DFT results

Within DFT-r2SCAN, cesium chromium bromide (Cs2CrBr6) (Fm-3m) (+1% [110] uniaxial strain) is found to have a magnetic moment per atom of 0.27 μ_B/atom.
Ti2FeCo2 (Immm) (+1% uniaxial strain along [001]) was studied in DFT-PBEsol, where its magnetic moment per atom equals 0.28 μ_B/atom.
the Fe-Ni compound Fe7Ni9 (I4/mmm) was studied in DFT-PBEsol (remark: not the ground state; doubtful: it relaxed to a cell whose proportions differ from the given one's by over 8%), where its magnetic moment per atom equals 0.66 μ_B/atom.
Mg2ZrMnN4 (P2/m) was studied in LAK, where its magnetic moment per atom equals 0.38 μ_B/atom.
Within DFT-PBEsol, CrWN2 (R3m) (spins up-up-down) is found to have a magnetic moment per atom of 0.17 μ_B/atom.
L12 CrPt3 (Pm-3m) was studied in DFT-PBEsol, where its magnetic moment per atom equals 0.65 μ_B/atom. Experimentally, it has a saturation moment per atom of 0.545 μB (Cu3Au type, 0 K, ordered state).
Within MS1, the Ti-Nb-Co-Ni compound TiNbCo5Ni (Pmm2) (using the TiNbCo5Al cell parameters) is found to have a magnetic moment per atom of 0.47 μ_B/atom.
Within PBEsol+SOC, the Mo-Pt-Co compound MoPtCo6 (P4/mmm) is found to have a magnetic moment per atom of 0.75 μ_B/atom.
elpasolite Cs2KVF6 was studied in SCAN, where its magnetic moment per atom equals 0.20 μ_B/atom.
Within r²SCAN+rVV10, the Ru-Co-Ni compound RuCo3Ni3 (R3m) (+2.25% isotropic strain within the (0001) plane) is found to have a magnetic moment per atom of 1.25 μ_B/atom.
Cr3Hf2Ta3C8 (P2/m) was studied in BEEF-vdW, where its magnetic moment per atom equals 0.32 μ_B/atom.
CrIr3 (P63/mmc) (+2.25% uniaxial strain along [0001], other dimensions held) was studied in DFT-r2SCAN, where its magnetic moment per atom equals 0.25 μ_B/atom.